Calculated properties

With hybrid DFT (HSE06), we obtain for Mg2YSi2 (P4/mmm) (-1.6% biaxial strain in the (001) plane) a lowest optical phonon at the zone centre (negative if imaginary) of 157.5 cm⁻¹.
With DFT (r2SCAN), we obtain for Sn5Se3Te2 (C2/m) a mean distance from the Sn site to its 6 nearest neighbours of 3.084 Å.
With mBEEF, we obtain for hexagonal Y2In intermetallic (P6_3/mmc) a density of states within about 0.2 eV of the Fermi level of 1.311 states/eV per atom.
With DFT (r2SCAN), we obtain for TaHf2Mo3Al2 (C2) (on the lattice of TaNb2Mo3Al2) a mean distance to the nearest neighbour of 2.580 Å and a mean distance from the Hf site to its 14 nearest neighbours of 2.951 Å.
Calculations on K2Cs2SSe (P4mm) with DFT (r2SCAN) (remark: doubtful) yield a hole mass (harmonic mean over directions) of 2.164 m_e.
Experiment gives CaC6 (R-3m) a band gap of 0 eV (a metal, no gap). Calculations on rhombohedral CaC6 with DFT (LDA) yield a calculated band gap of 0.0 eV.
Calculations on orthorhombic LiSb3O4F2 (Amm2) with DFT (r2SCAN) yield a calculated band gap of 3.0 eV.
With hybrid DFT (HSE06), we obtain for tetragonal TiNb2Al2 intermetallic (P4/mbm) a density of states within about 0.2 eV of the Fermi level of 0.508 states/eV per atom.